DFT results

MgCuAl (Imma)
functional: PBEsol
formation energy from the elements: -0.19 eV per atom